transition-state theory with Eckart tunneling on r²SCAN-D4//ωB97X-D3(BJ) run on the gas-phase silylation Ru(C2H5)Cp(CO)2 + SiH4 → Ru(C2H5)(SiH3)(CO)2 + CpH (remark: not checked against measurements) finished: log10(k_∞/cm³ molecule⁻¹ s⁻¹) at 100 °C = -37.3, log10(k_∞/cm³ molecule⁻¹ s⁻¹) at 200 °C = -32.3, log10(k_∞/cm³ molecule⁻¹ s⁻¹) at 300 °C = -29.0, log10(k_∞/cm³ molecule⁻¹ s⁻¹) at 400 °C = -26.6
transition-state theory with Eckart tunneling on PBE0-D3(BJ)//ωB97X-D3(BJ) run on gas-phase protolytic ligand exchange between RhCl(CO)2 and CH3CH(CH3)OH forming Rh(CH3CH(CH3)O)(CO)2 and HCl (remark: the same calculation in ωB97M-V missed its lab check on rates) finished: log10(k_∞/cm³ molecule⁻¹ s⁻¹) at 100 °C = -19.5, log10(k_∞/cm³ molecule⁻¹ s⁻¹) at 200 °C = -18.8, log10(k_∞/cm³ molecule⁻¹ s⁻¹) at 300 °C = -18.3, log10(k_∞/cm³ molecule⁻¹ s⁻¹) at 400 °C = -17.9